DFT results

| Compound | Symmetry | Theory | Remark | Energy relative to the composition-weighted average of Cd2SnSe4 and Cd2SnS4 in their I-4 forms [meV/atom] |
|---|---|---|---|---|
| Cd2SnSeS3 | P1 | SOGGA11-X | doubtful: it includes the strain energy of another functional's geometry | 1.843 |